{"compound": "Si(001)-(2×1) with all other surface sites capped by Cl", "system": "reaction SiHCl3(g) → SiHCl2* + Cl* (dissociative adsorption) at the two atoms of one dimer (bare Si and bare Si), slab model with a 2.36 nm² lateral cell", "method": "transition-state theory on r²SCAN+rVV10", "remark": "this method missed its lab check on barriers", "log10(rate/s⁻¹) per free site from the gas at 1 Torr, 400 °C": 2.6, "log10(rate/s⁻¹) per free site from the gas at 1 Torr, 600 °C": 2.3, "log10(rate/s⁻¹) per free site from the gas at 1 Torr, 800 °C": 2.1, "log10(rate/s⁻¹) per free site from the gas at 1 Torr, 1000 °C": 2.0, "log10(k/s⁻¹) from the adsorbed state at 400 °C": 9.9, "log10(k/s⁻¹) from the adsorbed state at 600 °C": 10.4}